Calculated properties

Ba2SiS4 (P21/c) | r2SCAN+rVV10 shifted to the HSE06 gap | index of refraction along b at a wavelength of 589 nm: 2.24 | n$_a$(589 nm): 2.24 | index of refraction at 589 nm for light polarized perpendicular to the ab-plane: 2.26
LiN$_2$H$_6$Cl (C2/c) | r2SCAN+rVV10 shifted to the HSE06 gap | index of refraction at 589 nm for light polarized perpendicular to the ab-plane: 1.53 | n$_a$(589 nm): 1.55 | index of refraction along b at a wavelength of 589 nm: 1.55